DFT results

## Ir(CH$_2$CHCH$_2$)(CO)$_3$* dissociation into Ir(CH$_2$CHCH$_2$)(CO)$_2$* and CO* on the Al/Ir-terminated IrAl(110) surface
rev-vdW-DF2 results
Ir-C distance in the transition state (breaking bond): 2.60 Å
magnitude of the transition state's imaginary frequency (rigid slab): 9 cm-1
net Bader charge on the adsorbate in the transition state: -1.14 e
zero-point correction to the forward barrier: -0.05 eV

## reaction Ir(cyclo[CCHCHCHCH])* → Ir* + cyclo[CCHCHCHCH]* on Si-terminated IrSi(011) (axes b < a < c)
rev-vdW-DF2 results
remark: the saddle has no imaginary mode on a rigid slab
Ir-C distance in the transition state (breaking bond): 2.97 Å
net Bader charge on the adsorbate in the transition state: -1.55 e
zero-point correction to the forward barrier: -0.04 eV

## breakdown of Ir(C$_2$H$_5$)(CO)$_3$ already adsorbed on iridium (111) into Ir(CO)$_3$* and C$_2$H$_5$*
rev-vdW-DF2 results
remark: the barrier may be far too high, as the path may not begin at the reactant's lowest pose
Ir-C distance in the transition state (breaking bond): 2.57 Å
magnitude of the transition state's imaginary frequency (rigid slab): 391 cm-1
net Bader charge on the adsorbate in the transition state: -0.29 e
zero-point correction to the forward barrier: -0.11 eV